DFT results

Compound; Space group; Theory; Remark; Enthalpy of mixing ΔH_mix from the P21/c end members HfZrO4 and TiZrO4 [meV/atom]
ordered Hf0.25Ti0.25Zr0.5O2; P-1, #2; LDA; doubtful: the cell and its end members may not have kept one structure; 8.517